Calculated properties

| Formula | System | Theory | Remark | Result |
|---|---|---|---|---|
| gas-phase reaction Pt(nacnac)2 → Pt(nacnac) + nacnac | nacnac: N,N'-dimethyl-2,4-pentanediiminato | ωB97M(2)//PBE0-D3(BJ) | not checked against measurements | bond dissociation enthalpy at 298 K 437.8 kJ/mol |
| amorphous Si3N4 with 4.3 NH2 and 4.3 NH per 100 Å² of surface | reaction Ru(tmm)(CO)3 → Ru(tmm)(CO)2* + CO (Ru(tmm)(CO)3 = tricarbonyl(trimethylenemethane)ruthenium) at a full inhibitor layer of 2,2,6,6-tetramethyl-3,5-heptanedione (enol) (bound by Hthd + NH2* → C11H19O2* + NH3; 1.7 per nm²), less one molecule per cell,, 1.16 nm² cell, gas at 10 Pa | transition-state theory on r2SCAN+rVV10 | not checked against measurements; its edge-sharing tetrahedra may be unusually reactive; one patch of a glass that a learned potential made; the reference layer relaxed to a lower form; the slab has a lower form; with estimated vibrations | Arrhenius activation energy of the reaction from the adsorbed state (250 °C) 1.89 eV; log10 of the prefactor of the reaction from the adsorbed state in s⁻¹ (250 °C) 13.5; log10 of the rate constant of the reaction from the adsorbed state in s⁻¹ (250 °C) -4.7; log10 of the reverse rate constant in s⁻¹ (250 °C) 7.0; Arrhenius activation energy of desorption of the gaseous product (250 °C) 0.17 eV; log10 of the prefactor of desorption of the gaseous product in s⁻¹ (250 °C) 14.2 |
| the reaction cyclo[CCCH2CH2CCHCH2CH]* + O* → cyclo[CCCH2CH2CCCH2CH]* + OH* on Rh(211) | - | r2SCAN+rVV10//rev-vdW-DF2 | the same calculation in rev-vdW-DF2 missed its lab check; the slab's lower magnetic state isn't used | activation barrier from the separately adsorbed reactants 1.35 eV |
| tetragonal P42/nmc HfO2 with Al substituting 12.5% of the cation sites and charge-compensating vacancies on 3.12% of the O sites | clamped to the polar phase's (111) plane at 0% biaxial strain, in its own lowest orientation, one quasi-random Hf28Al4O62 cell | r2SCAN+rVV10 | this method missed its lab check; the tetragonal cell is distorted, and is tetragonal only on average | mean static permittivity (at fixed strain) 23.0; static permittivity normal to the film (at fixed strain, with its fourfold axis at about 55° to the film's normal) 23.2; lowest principal static permittivity (at fixed strain) 18.1; middle principal static permittivity (at fixed strain) 23.6; highest principal static permittivity (at fixed strain) 27.4 |